Calculated properties

At the r2SCAN+rVV10 level, monoclinic ScSb₂S₄I (P2₁/m) shows a volumetric mass density of 4.30 g/cm^3, an E_hull (compound itself excluded from the hull) of 26 meV atom⁻¹ and a cohesive energy of 3.85 eV/atom.
According to r²SCAN, NaHF(BF4) (P-1) has a mean atomic volume of 11 Å3/atom.
According to r²SCAN, tetragonal Li₃Mn₂RhP₃ (P4/nmm) has a net magnetization of 0.0 μB/atom.
According to r²SCAN, CsTaF6 (Fm-3m) has a shear modulus of 4 GPa and a Young's modulus E of 10 GPa.
According to r²SCAN, monoclinic NbBr₄ (C2/m) has an ε_elec from r2SCAN of 5.28.
According to r²SCAN, Be4AlC2N (P3m1) has a net magnetization of 0.0 μB/atom.
According to r²SCAN, CeSi2 (P6/mmm) has an E_f of -0.7 eV/atom. As measured, CeSi2 (I41/amd) has a formation enthalpy of -50 kcal/mol, or -0.723 eV/atom (298 K).
According to r2SCAN+U, monoclinic Li₂GaMoO₄ (P2/c) has a mean atomic volume of 9 Å3/atom.